crystal	symmetry	case	method	remark	distance from the Ti atom to its nearest neighbour, S (charge +3) [Å]	distance from the Ti atom to its nearest neighbour, S (charge +2) [Å]	distance from the Ti atom to its nearest neighbour, S (charge 0) [Å]	distance from the Ti atom to its nearest neighbour, S (charge -2) [Å]
2H-MoS2	P63/mmc	interstitial Ti	DD-RSH-CAM	this charge state isn't settled	2.44	2.48	2.46	2.46